Computed values

Crystal; Space group; System; Theory; Result
S6 Ta2 W1; #8; -; r2SCAN; bulk modulus B 42 GPa
vanadium aluminum carbide MAX phase; -; neutral C vacancy; r2SCAN; vacancy-induced change in total magnetic moment 0.00 Bohr magnetons